formula	case	theory	remark	core-level Si 2p3/2 binding-energy shift (relative to Si bonded to 4 Cl in gaseous SiCl4) [eV]
amorphous SiO2 with a surface OH density of 4.1 nm⁻²	Si atom (in ClSi; bonded to Cl, and to 3 O of the surface) of the adsorbed product of the step O-H* + (O)2SiCl2* → (O)3SiCl* + HCl (earlier: SiCl4 binds at O-H and loses Cl as HCl, then the grafted group loses Cl as HCl to another O-H), 0.69 nm⁻² coverage	HSE06 ΔSCF on r²SCAN+rVV10 geometries	not checked against measurements; one small patch, and a learned potential made the glass; the surface is metastable, as it has a lower form; the product may have lower forms	-1.02